DFT results

Calculations on a Σ3 (110) twist boundary in molybdenum with interstitial sulfur at position 2 with PET-MAD (a learned potential) yield a grain boundary segregation energy per defect of -0.000781 eV and an excess volume per unit area of 0.627 Å.
With PET-MAD (a learned potential), we obtain for a (11-22) grain boundary in Ru with S in hole 1 and its roomy atom taken out and its tight atom taken out a grain boundary segregation energy per defect of -1.01 eV, a grain boundary excess energy of 1.54 J m⁻² and an excess volume per unit area of 1.15 Å.
Calculations on the Cu Σ17(530) GB with interstitial C at site 1 with PET-MAD (a learned potential) yield a grain boundary segregation energy per defect of -0.571 eV and an excess volume per unit area of 0.338 Å.
With PET-MAD (a learned potential), we obtain for a (20-21) grain boundary in Ru with its roomy atom taken out a grain boundary segregation energy per defect of -0.206 eV, a grain boundary excess energy of 2.19 J m⁻² and an excess volume per unit area of 0.643 Å.
With r2SCAN (VASP, on a learned potential's structure, mesh ang: 32), we obtain for a (21-30) GB in Ru with C inserted in interstice 1 a grain boundary segregation energy per defect of -1.58 eV and a grain boundary excess energy of 1.10 J m⁻².
Calculations on a Σ3(111) grain boundary in Mo with C in hole 2 and C in hole 3 with PET-MAD (a learned potential) yield a grain boundary segregation energy per defect of -0.932 eV, a grain boundary excess energy of 0.0654 J m⁻² and an excess volume per unit area of 0.727 Å.
Calculations on a Σ19(331) grain boundary in Cu with its roomy atom taken out with PET-MAD (a learned potential) yield a grain boundary segregation energy per defect of -1.19 eV and an excess volume per unit area of 0.263 Å.
Calculations on a Σ9(114) grain boundary in Cu with substitutional S at the loose site (2-fold supercell) with PET-MAD (a learned potential) yield a grain boundary segregation energy per defect of 0.0734 eV, a grain boundary excess energy of 0.707 J m⁻² and an excess volume per unit area of 0.439 Å.
With PET-MAD (a learned potential), we obtain for a Σ5(210) grain boundary in Mo with O for its tight atom a grain boundary segregation energy per defect of -2.90 eV, a grain boundary excess energy of -0.145 J m⁻² and an excess volume per unit area of 0.525 Å.